| formula | space group | system | method | remark | ZPE-uncorrected E_bind(He_i–vacancy) with attraction taken as positive [eV] | vacancy trap binding energy for the helium interstitial (attraction positive, r2SCAN ZPVE included) [eV] |
|---|---|---|---|---|---|---|
| Mo1 N1 | Pnma | He bound to the N vacancy, He with 4 Mo and 3 N neighbors | RPBE on rescaled r2SCAN geometries | not checked against measurements | 0.98 | 1.03 |